DFT results

We ran r2SCAN on YIrSi [Pnma, orthorhombic] and found that its minimum over directions of the r2SCAN phonon-limited resistivity ρ at 300 K is 40.88 μΩ-cm, its resistivity anisotropy ρ_max/ρ_min (r2SCAN) is 2.28, its phonon-limited resistivity at 77 K from the Ziman formula (r2SCAN) is 8.79 μΩ-cm, its r2SCAN phonon-limited TCR at 300 K is 0.369 % per K, its r2SCAN Drude scattering time τ at 300 K is 12.6 fs and its plasma energy ħω_p (r2SCAN) is 2.65 eV.